crystal  case  method  remark  result
gaseous TeH(SMe)  name: hydrido(methanethiolato)tellurium  binary-encounter-Bethe (BEB) theory on Hartree-Fock orbitals with an ωB97M-V threshold  this method missed its lab check  peak total electron-impact ionisation cross-section 12.3 Å²
the reaction IrCl3* → IrCl2* + Cl* on Si-terminated IrSi(011) (axes b < a < c) precovered with 12.7 H per nm²  1.57 nm² cell  RPBE//rev-vdW-DF2  it may split as it lands; the barrier may be too high, as the path starts above the reactants' lowest state; no saddle, and the path may rise further  energy barrier of the proposed pathway from the adsorbed reactant 0.93 eV
amorphous InGaZnO_x (In/Ga/Zn molar ratio 3/2/1)  O atom (bonded to 1 In and 3 Ga; to 3 Ga without the defect; 3.57 Å from the defect) at an O vacancy (charge 0; the missing O was bonded to 1 In, 1 Ga and 1 Zn; nearest metals Zn at 2.1 Å, In at 2.3 Å, Ga at 2.5 Å, Ga at 2.6 Å and Zn at 3.2 Å)  DFT-r2SCAN  such values missed their lab check; a learned potential made the glass  ¹⁷O quadrupolar coupling constant C_Q 4.17 MHz; asymmetry η_Q of the quadrupole coupling tensor 0.65
Co(acac)(ads) → Co(ads) + acac(ads) on CoSi₂(110) with mixed Co/Si termination  acac: acetylacetonate  rev-vdW-DF2  this method puts whole depositions too far uphill  reaction energy for separately adsorbed reactants and products -0.72 eV
single Au atom adsorbed on the Ru(0001) surface at a biaxial tensile strain of 1.5%  -  transition-state theory on RPBE with r²SCAN+rVV10's prefactor  not checked against measurements; only a scale, as the barrier is under 3 kT  Γ_hop per path in the easiest direction at 100 °C 5.8e+10 s⁻¹; Γ_hop per path in the easiest direction at 250 °C 1.3e+11 s⁻¹; Γ_hop per path in the easiest direction at 400 °C 2.1e+11 s⁻¹
Ru(CO)₄* → Ru(CO)₃* + CO* on H-precovered, Al-terminated RuAl(100) (13.0 H/nm²)  1.07 nm² cell  rev-vdW-DF2  this method missed its lab check on clean surfaces' barriers; the layer rearranges into a higher form than its reference, and a lower one may exist; it may split as it lands; the saddle has no imaginary mode on a rigid slab  forward activation barrier from the adsorbed reactant 0.09 eV
reaction Al(N(CH3)2)2* → Al(N(CH3)2)* + N(CH3)2* on Al/Cu-terminated θ-CuAl2(101)  -  rev-vdW-DF2  this method puts whole depositions too far uphill  reaction energy for separately adsorbed reactants and products -0.12 eV
carbon on the oxygen site with added hydrogen near the interface of a-HfO₂ on a-InGaZn₄O₇  0.2 Å into the amorphous HfO2 from interface 1  TASK  one site in one model; one charge is only metastable; the glass itself may hold the carrier; the passivant doesn't stay bonded at the defect; includes a wider rearrangement of the stack; its depth differs with its charge; the same calculation in HSE06 missed its lab check  +1/0 CTL referenced to the VBM of amorphous InGaZn₄O₇ 2.72 eV
iridium (100) surface, bare before adsorption, with 3.4 × 10¹⁴ N atoms/cm² adsorbed  removal of one surface atom as Ir(g), 1.18 nm² cell  rev-vdW-DF2//r²SCAN+rVV10  not checked against measurements; a rebuilt layer, which a real surface needn't reach; an upper bound  ΔE_removal at the most favorable site found, with any ligands drawn from the surface 8.06 eV
Zr substituting for Hf at the (-111) twin boundary in monoclinic HfO2  charge 0, one solute atom per 1.32 nm²  DFT-PBEsol  not checked against measurements  Δ(2γ_int) per solute atom in the Rice-Wang model, solute at its most stable site on either fracture surface (negative = embrittling) -0.01 eV
amorphous Ga₂O₃ (a-Ga₂O₃)  Ga atom (bonded to 4 O; to 5 O without the defect; 3.47 Å from the defect) at an O vacancy (charge 0; the missing O was bonded to 3 Ga; nearest metals Ga at 1.6 Å, Ga at 1.7 Å, Ga at 1.8 Å, Ga at 3.2 Å and Ga at 3.4 Å)  LAK on r²SCAN geometries  such values missed their lab check; a learned potential made the glass  gallium-71 quadrupolar coupling C_Q 27.0 MHz
SiO₂(101) (α-cristobalite, 4.9 single silanols/nm²)  band of the B-O stretch of O bonded to B and Si (one mode per cell) at the reacting site after the step O-SiMe3* + BCl3 → O-BCl2* + SiMe3Cl (earlier: SiMe3(NMe2) binds at O-H and loses NMe2 as HNMe2), 1.6 nm² cell  rev-vdW-DF2  such values missed their lab check in r2SCAN+rVV10; the product may have lower forms  harmonic frequency ω 1387 cm⁻¹